DFT results

When a pair made of a C interstitial and substitutional C in diamond cubic elemental silicon [#227] (charge 0, spin 1, about D2d symmetry, nucleus: Si with 4 Si at 2.35 Å, 3.43 Å from the atom with the most spin, mean of 8 alike) is calculated with DD-PBE0 on HSE06 geometries (remark: the isotropic part lacks core polarization), the ²⁹Si Fermi contact term is -16.8 MHz and the anisotropic part b of the silicon-29 hyperfine interaction (where A∥ = a + 2b) is -2.30 MHz.